With SevenNet-l3i5+D3(BJ) (machine-learned potential), we obtain for orthorhombic CaZr$_{2}$TeO$_{8}$ (space group Cmmm, no. 65) (+3% biaxial strain in the (001) plane) a lowest Γ-point phonon frequency excluding acoustic modes (imaginary reported as negative) of 93.99 cm^-1.

Calculations on half-Heusler ZrNiGe (space group F-43m, no. 216) (+1.5% biaxial strain in the (001) plane) with GGA-PBEsol yield a lowest Γ-point phonon frequency excluding acoustic modes (imaginary reported as negative) of 203.6 cm^-1, a direction-averaged lattice contribution to the thermal conductivity at 300 K of 17.64 W/m·K, a 300 K lattice thermal conductivity (LTC) transverse to the c axis of 17.31 W/m·K, a κ$_{ph}$ ∥ c at 300 K of 18.30 W/m·K and an isotopically pure lattice thermal conductivity κ$_{pure}$ at 300 K, averaged over x, y and z of 20.30 W/m·K.

With HSE, we obtain for Ti3Ru2CoAl3 (space group P-62m) a lowest Γ-point phonon frequency excluding acoustic modes (imaginary reported as negative) of 126.0 cm^-1.

With PET-OMAD-S (machine-learned potential), we obtain for tetragonal Ga$_{4}$InAs$_{5}$ (space group I-4m2, no. 119) a lowest Γ-point phonon frequency excluding acoustic modes (imaginary reported as negative) of 45.97 cm^-1.

Calculations on tetragonal YInAl$_{2}$N$_{4}$ (space group I-4, no. 82) (+1.5% biaxial strain in the (001) plane) with GGA-PBEsol yield a lowest Γ-point phonon frequency excluding acoustic modes (imaginary reported as negative) of 168.0 cm^-1.

Calculations on Gd2BiO2 (space group I4/mmm) (+2% biaxial strain in the (001) plane, other dimensions held) with r²SCAN yield a lowest Γ-point phonon frequency excluding acoustic modes (imaginary reported as negative) of 46.75 cm^-1.

With r2SCAN+D3(BJ), we obtain for SrN3Br (space group P21/m) a lowest Γ-point phonon frequency excluding acoustic modes (imaginary reported as negative) of 78.89 cm^-1, a direction-averaged optical dielectric constant of 3.261 and a direction-averaged n(0) of 1.806.

Calculations on Ga4AlPAs4 (space group R3m) (-2.25% biaxial strain in the (0001) plane, other dimensions held) with PET-OMat-S+D3(BJ) (machine-learned potential) yield a lowest Γ-point phonon frequency excluding acoustic modes (imaginary reported as negative) of 40.12 cm^-1.

With MACE-MPA-0 (machine-learned potential), we obtain for monoclinic Sr$_{2}$Ge$_{4}$Te$_{5}$S (space group C2/m, no. 12) a lowest Γ-point phonon frequency excluding acoustic modes (imaginary reported as negative) of -114.8 cm^-1.

With MACE-MPA-0 (machine-learned potential), we obtain for Ti2Mo2N3 (space group C2/m) a lowest Γ-point phonon frequency excluding acoustic modes (imaginary reported as negative) of 77.21 cm^-1.

Calculations on tetragonal LaAuZnGa$_{2}$ (space group I-4m2, no. 119) with AM05 yield a lowest Γ-point phonon frequency excluding acoustic modes (imaginary reported as negative) of 50.62 cm^-1.

With HSE06+D3(BJ), we obtain for trigonal ZrSn$_{2}$S$_{3}$Se$_{3}$ (space group P3m1, no. 156) (+1.5% uniaxial strain along [11-20]) a lowest Γ-point phonon frequency excluding acoustic modes (imaginary reported as negative) of 25.94 cm^-1.